First-principles data

Crystal & Space group & Case & Theory & Result \\
\hline
InGa$_2$AlAs$_4$ & I$\bar{4}$, No. 82 & - & PBEsol & lowest optical phonon frequency at Γ (imaginary shown as negative) 67.41 cm⁻¹; direction-averaged lattice contribution to the thermal conductivity at 300 K 18.03 W/(m·K); phonon thermal conductivity perpendicular to the c-axis at 300 K 18.82 W/(m·K); lattice thermal conductivity parallel to c (300 K) 16.45 W/(m·K); isotopically pure lattice thermal conductivity κ$_{pure}$ at 300 K, averaged over x, y and z 18.14 W/(m·K) \\
Cu2InAlSe4 & I-4 & +1.5% biaxial strain in the (001) plane, other dimensions held & SevenNet-l3i5+D3(BJ) (machine-learned potential) & lowest optical phonon frequency at Γ (imaginary shown as negative) 53.84 cm⁻¹ \\
Ir3In & Pm-3m & on the lattice of Pt3In & r²SCAN & lowest optical phonon frequency at Γ (imaginary shown as negative) 69.60 cm⁻¹ \\
NiAgGaAl & F$\bar{4}$3m, No. 216 & - & SevenNet-l3i5 (machine-learned potential) & lowest optical phonon frequency at Γ (imaginary shown as negative) 103.5 cm⁻¹ \\